Computed values

We ran DFT (r2SCAN) on NbMoN in P4/nmm, #129 and found that its ΔHf is -0.89 eV per atom.